Crystal; Space group; Case; Method; Result; measured
ThCo2Sn2; P4/nmm; -; r²SCAN; "density 9.89 g/cm³; energy above competing phases 97 meV/atom; cohesive energy 4.63 eV/atom; states at Fermi level 0.76 per eV per atom"; -
Ca2H2O; P-3m1; -; r2SCAN+rVV10; "density 2.52 g/cm³; cohesive energy 4.06 eV/atom"; -
Pd2CuAuBe; P4/nmm; -; r²SCAN; "density 12.11 g/cm³; cohesive energy 4.19 eV/atom; states at Fermi level 0.26 per eV per atom"; -
CsBaBi; P4/nmm; -; PBE; "density 4.70 g/cm³; cohesive energy 2.41 eV/atom"; -
La8Ir3Si3; R3; -; PBE; "density 7.68 g/cm³; energy above competing phases 83 meV/atom; cohesive energy 5.59 eV/atom; states at Fermi level 0.88 per eV per atom"; -
Li2Y2HgTeSe4; R3m; -; r2SCAN+D4; "density 5.27 g/cm³; states at Fermi level 0.078 per eV per atom"; -
NaCoIO6; P312; -; r2SCAN+U; "density 4.60 g/cm³; energy above competing phases 24 meV/atom"; -
TbBi2O4I; P4/mmm; -; r2SCAN+rVV10; "density 8.71 g/cm³; energy above competing phases -73 meV/atom"; -
rutile cobalt difluoride; -; -; r²SCAN; "density 4.64 g/cm³; cohesive energy 4.41 eV/atom"; density 4.43 g/cm³, cohesive energy 4.37 eV per atom (heats of formation)
vacancy-ordered double perovskite rubidium hexabromostannate(IV); -; -; r2SCAN+rVV10; "density 4.31 g/cm³; energy above competing phases -103 meV/atom; cohesive energy 2.96 eV/atom"; -
VFe2Rh; F-43m; -; r²SCAN; "density 8.62 g/cm³; energy above competing phases 95 meV/atom; cohesive energy 5.00 eV/atom; states at Fermi level 0.87 per eV per atom"; -
Sr2Fe2W2O11; R32; -; r2SCAN+U; "density 4.62 g/cm³; energy above competing phases 203 meV/atom"; -
Li2EuSiS4; I-42m; -; PBE; "density 3.31 g/cm³; energy above competing phases -20 meV/atom; cohesive energy 4.11 eV/atom"; -
Li4Y3Ga4; Immm; -; PBE; "density 4.30 g/cm³; energy above competing phases 63 meV/atom; cohesive energy 3.07 eV/atom; states at Fermi level 0.96 per eV per atom"; -
dolomite-type BaTi(BO3)2; R-3; -; r2SCAN+U; "density 4.16 g/cm³; energy above competing phases -15 meV/atom"; -
ilmenite-type TiSnO3; R-3; -; r2SCAN+rVV10; "density 4.69 g/cm³; energy above competing phases 27 meV/atom; cohesive energy 5.97 eV/atom"; -
Rb2PtTe2; Immm; -; r²SCAN; "density 5.83 g/cm³; energy above competing phases -50 meV/atom; cohesive energy 3.30 eV/atom"; -
NiCoO3; R3; -; r2SCAN+rVV10; "density 6.40 g/cm³; energy above competing phases -5 meV/atom; cohesive energy 4.95 eV/atom"; -
TaSe2Cl2; C2/m; -; r2SCAN+rVV10; "density 5.86 g/cm³; energy above competing phases 57 meV/atom; cohesive energy 4.38 eV/atom"; -
LiNd2HO3; Immm; -; r²SCAN; "density 7.03 g/cm³; energy above competing phases -14 meV/atom"; -
avogadrite (potassium fluoborate); -; -; r²SCAN; "density 2.60 g/cm³; energy above competing phases -279 meV/atom; cohesive energy 5.01 eV/atom"; density 2.5 g/cm³ (printed as relative density)
Li3Cu5Hf2S8; I-4m2; -; PBE; "density 4.36 g/cm³; energy above competing phases 18 meV/atom; cohesive energy 4.23 eV/atom"; -
GeB2O3F2; P31m; -; r2SCAN+D4; "density 3.86 g/cm³; energy above competing phases -17 meV/atom"; -
W2Te3Se; Pmn21; no spin; r2SCAN+rVV10; "density 9.09 g/cm³; cohesive energy 4.73 eV/atom; states at Fermi level 0.176 per eV per atom"; -
Rb2Na4O3; P-3m1; -; r2SCAN+U; "density 3.01 g/cm³; energy above competing phases 33 meV/atom"; -
AgPb2Au3S4; P-1; -; optB86b-vdW; "density 8.57 g/cm³; energy above competing phases 38 meV/atom"; -
Cs3V2F9; Ama2; -; r2SCAN+U; "density 4.01 g/cm³; energy above competing phases 39 meV/atom"; -
manganese disulphide; P21/c; -; PBE; "density 4.82 g/cm³; energy above competing phases 11 meV/atom; cohesive energy 3.91 eV/atom"; MnS2 (Pa-3): density 3.463 g/cm³ (specific gravity relative to water)
Ca2CoO4; Fd-3m; -; r2SCAN+U; "density 3.66 g/cm³; energy above competing phases 186 meV/atom"; -
potassium vanadium trioxide; Cmcm; -; r²SCAN; "density 2.61 g/cm³; energy above competing phases 12 meV/atom; cohesive energy 5.34 eV/atom"; KVO3 (orthorhombic, Pbcm): density 2.9 g/cm³ (directly measured)
caesium lead iodide; Fddd; -; r2SCAN+rVV10; "density 4.75 g/cm³; energy above competing phases 93 meV/atom; cohesive energy 2.75 eV/atom"; -
Tl2CdSe2; Ibam; -; r2SCAN+rVV10; "density 7.44 g/cm³; energy above competing phases 56 meV/atom; cohesive energy 2.78 eV/atom"; -